GeMn2O4 in Fd-3m by r2SCAN+U => shear modulus 70 GPa, Young's modulus 185 GPa
Al2CTe in Pna21 by HSEsol => calculated least direct gap 2.18 eV, density 4.40 g/cm³, energy above competing phases 48 meV/atom
MgPt in P4/mmm by DFT-PBEsol => calculated band gap 0.00 eV
Al2AsBi3GaIn in Cm by DFT (r2SCAN) => energy of formation -0.10 eV per atom